First-principles data

Compound, Case, Functional, Remark, "log10 of the reactive sticking probability at 300 °C, assuming no blocking by the layer"
the reaction TiCpCl3* → TiCl3* + (Cp)* on Al-terminated Al3Ti(110) precovered with 7.1 CH3 per nm², 1.4 nm² cell, harmonic transition-state theory on rev-vdW-DF2, "this method missed its lab check on clean surfaces' barriers; the layer has a lower arrangement that the search missed; the program warned about an electronic state; the layer rearranges into a lower form than its reference; the search may have missed a lower arrangement of the layer; the layer is metastable; only an estimate, as no saddle converged; may be too fast, as any rise to the separated fragments isn't counted", -31.1